When Ba2ZrTiO6 (barium zirconium titanium oxide) [No. 225] is calculated with SevenNet-l3i5 (machine-learned potential), the polycrystalline P-wave velocity is 6.829 km s⁻¹, the polycrystalline shear wave velocity is 3.913 km s⁻¹ and the elastic-constant Debye temperature TD is 534.4 K.
We ran CHGNet 0.3.0 (machine-learned potential) on the Lu-In compound LuIn3 [No. 221] and found that its polycrystalline P-wave velocity is 2.715 km s⁻¹, its polycrystalline shear wave velocity is 0.791 km s⁻¹ and its elastic-constant Debye temperature TD is 92.45 K. As measured, LuIn3 (Pm-3m) has a Debye temperature of 151 K (AuCu3 type, single crystal, Bloch-Grüneisen fit to resistivity).